Calculated properties

Compound  Symmetry  experiment  Functional  Remark  Bulk elastic modulus [GPa]
Ru4ZrGe3  No. 229  -  HSEsol  -  258
La3SnO  No. 221  -  SevenNet-0 (machine-learned potential)  -  67
AlRhF6  No. 148  -  PBEsol  -  51
NbRuSi2  No. 129  -  PET-OMat-S (machine-learned potential)  -  157
Lu3Sb2S  No. 164  -  PBEsol  -  77
Cd5ZnSe4Te2  No. 156  -  PBEsol  -  48
BaCdBiH  No. 156  -  MACE-MPA-0 (machine-learned potential)  -  32
Zr4CN  No. 119  -  PET-OMAD-S (machine-learned potential)  -  153
CsYCdI6  P312  -  PET-OMAD-S+D3(BJ) (machine-learned potential)  doubtful: it relaxed to a cell whose proportions differ from the given one's by over 8%  15
MgLaAuP2  No. 156  -  LDA  -  91
BaBi  No. 189  -  PBEsol  -  28
vanadium diarsenide  No. 12  -  r²SCAN  -  130
Ba2CdBiAs  Cmc21  -  MACE-MPA-0 (machine-learned potential)  -  27
YRhCuZn  No. 216  -  SevenNet-0 (machine-learned potential)  -  100
ordered GaAlSTe1.5Se0.5  No. 1  -  PBEsol  -  27
Cd2SnS3  No. 164  -  LDA  -  84
alpha-quartz silicon dioxide  No. 154  bulk modulus = 37 GPa (quartz, 298 K)  r²SCAN  -  38
Ti8Fe3Ni  No. 89  -  PET-OMat-S (machine-learned potential)  -  132
CdInAlO4  No. 74  -  PET-MAD-S 1.6 (machine-learned potential)  -  161
Cs2CdSnCl6  No. 225  -  BEEF-vdW  -  25
NaLiSe  No. 129  -  PBEsol  -  32
BaSr2MgO  P4/mmm  -  vdW-DF  -  34
MnPtH6  No. 148  -  PBEsol  -  40
Zn5S3Te2  R3m  -  PET-OMAD-S (machine-learned potential)  -  61